DFT results

## trigonal Y<sub>2</sub>Se<sub>3</sub> (space group #164), sheared by +1.5% between the [1-100] and [0001] axes
LDA results
hole eff. mass (directional harmonic avg.): 0.256 m0
median of the optical transition energies: 4.209 eV

## monoclinic C<sub>7</sub>H<sub>3</sub>F<sub>2</sub>N (space group #11), at 1 GPa
LDA results
remark: doubtful
hole eff. mass (directional harmonic avg.): 2.729 m0

## Cd6S5Se (space group R3m), at 1 GPa
r²SCAN results
hole eff. mass (directional harmonic avg.): 0.431 m0

## CaSiN2 (space group P4/nmm)
r²SCAN results
remark: doubtful
hole eff. mass (directional harmonic avg.): 0.848 m0

## Li2SrGeSe4 (space group I-42m), at 0.5 GPa
LDA results
hole eff. mass (directional harmonic avg.): 0.544 m0

## monoclinic C<sub>7</sub>H<sub>8</sub>Te (space group #4)
rVV10 results
hole eff. mass (directional harmonic avg.): 2.179 m0

## CCl2F2 (space group Fdd2), at 2 GPa
rev-vdW-DF2 results
remark: doubtful: two programs disagree under rev-vdW-DF2
hole eff. mass (directional harmonic avg.): 5.881 m0

## monoclinic Na<sub>2</sub>CN<sub>2</sub> (space group #12)
HSE06 results
remark: doubtful
hole eff. mass (directional harmonic avg.): 2.024 m0

## orthorhombic Cs<sub>3</sub>AsO<sub>2</sub>S<sub>2</sub> (space group #44)
r²SCAN results
remark: doubtful
hole eff. mass (directional harmonic avg.): 1.805 m0

## C10H6Se2 (space group P-1)
rVV10 results
hole eff. mass (directional harmonic avg.): 1.932 m0

## tetragonal ordered Si<sub>0.5</sub>Sn<sub>0.5</sub> (space group #82), -1.6% (001) biaxial strain
GLLB-SC results
hole eff. mass (directional harmonic avg.): 0.137 m0

## orthorhombic Mg<sub>2</sub>CdS<sub>2</sub>Te (space group #36), +3% (001) biaxial strain
GGA-PBEsol results
remark: doubtful
hole eff. mass (directional harmonic avg.): 1.301 m0

## B5PAs3Sb (space group R3m), -0.5% biaxial strain in the (0001) plane
GGA-PBEsol results
hole eff. mass (directional harmonic avg.): 0.295 m0
strain-induced change in total energy: 0.805 meV atom⁻¹
mean in-plane normal stress in the tension-positive convention: -1.783 GPa

## tetragonal NaLaTi<sub>2</sub>O<sub>6</sub> (space group #123)
r²SCAN results
remark: doubtful
hole eff. mass (directional harmonic avg.): 1.231 m0

## tetragonal ordered BaZr<sub>0.5</sub>Ti<sub>0.5</sub>N<sub>2</sub> (space group #99)
r²SCAN+rVV10 results
hole eff. mass (directional harmonic avg.): 0.554 m0

## orthorhombic Mg<sub>2</sub>PN<sub>3</sub> (space group #36), -2.4% (100) biaxial strain
mBEEF results
hole eff. mass (directional harmonic avg.): 1.162 m0